Computed values

Calculations on BaLaNaS3 (Cmcm) with r²SCAN yield a calculated VBM–CBM gap of 2.45 eV. Calculations on SbSO (I4/mmm) (uniaxial strain ∥ [110]: +2%) with HISS (remark: doubtful) yield a calculated VBM–CBM gap of 0.56 eV. Calculations on KYSe2 (P-3m1) with DD-r²SCANH yield a calculated VBM–CBM gap of 3.63 eV. Calculations on TiIr2Ga (Fm-3m) with HSE yield a calculated VBM–CBM gap of 0.00 eV.